surface of dried amorphous SiO2, with exposed Si atoms under strain and 1.4 free OH per square nanometre, reacted Hf(NEtMe)4 (split into C6H16HfN2 (on O and Si) and 2 × C3H8N (on Si)), adsorbate coverage of 0.69 per nm² by r2SCAN on r2SCAN+rVV10 geometries (remark: one small patch, and a learned potential made the glass; the surface is metastable, as it has a lower form; other products may be lower) → shift of the vacuum level by the adsorbate (relative to the adsorbate-free surface) -0.78 eV